Calculated properties

formula; space group; system; method; remark; result; observed
GeSe2; Fdd2; (100) biaxial strain, ε = +1.2%; r²SCAN; -; "strain energy per atom 0.643 meV atom⁻¹; mean in-plane stress σ∥ (positive = tensile) 0.361 GPa"; -
In5AlAs4Sb2; Pmm2; under +1.8% shear between [010] and [100]; TM; -; "strain energy per atom 0.461 meV atom⁻¹; σ_shear 0.283 GPa"; -
Y2ScNbO7; Cmcm; -; optPBE-vdW; doubtful; electron band mass 1.71 mₑ; -
CGe13Si2; P3m1; -; PET-OMAD-S (machine-learned potential); -; ΔHf 0.18 eV atom⁻¹; -
ZnTaNi2; P4/mmm; constrained to the MgTaNi2 lattice; LDA (VWN); -; "density of states N(E) averaged over approximately EF ± 0.2 eV 0.835 states/eV per atom; mean magnitude of the group velocity on the Fermi surface 3.127 10⁵ m/s"; -
SrCaIn2Al2Te8; P422; -; PET-MAD-S 1.6 (machine-learned potential); -; "C44 14.72 GPa; Poisson's ratio from the Hill-averaged bulk and shear moduli 0.266; isotropic aggregate VP 3.035 km s⁻¹; shear sound speed (polycrystalline) 1.715 km s⁻¹; Debye temperature (elastic) 174.2 K"; -
B7NP6; I-4m2; -; GFN1-xTB (tight binding); -; lowest zone-center optical phonon frequency (negative if imaginary) 116.0 cm-1; -
Co2Cu; P2/m; -; r²SCAN; doubtful: it includes the strain energy of another functional's geometry; ΔHf 0.11 eV atom⁻¹; -
SrCa2Te3; P-3m1; -; MN15-L; -; "strong-absorption edge at α = 10 × 10⁴ cm⁻¹ 2.893 eV; power reflection coefficient at 589 nm 21.38 %; real refractive index (589 nm) 2.720; extinction coefficient k at 589 nm 0.000; real refractive index (193 nm) 1.970; extinction coefficient k at 193 nm 1.977"; -
W3MoS8; Imm2; -1% biaxial strain in the (010) plane; r2SCAN+D3(BJ); -; "a-axis length 3.138 Å; cell length b 24.84 Å; cell length c 5.435 Å; mass per unit volume 7.087 g cm⁻³; mean nearest-neighbour distance 2.396 Å; minimum first-shell distance around W 2.391 Å"; -
cinnabar-type HgSe; -; under +3.6% shear between [11-20] and [1-100]; HSE06+D3(BJ); -; computed band gap 1.42 eV; unstrained HgSe (F-43m): band gap 0.0 eV (zero-gap material)
In2SnGeGa2Se6; Amm2; -; CHGNet 0.3.0 (machine-learned potential); -; average volume per atom 25.4 Å^3/atom; -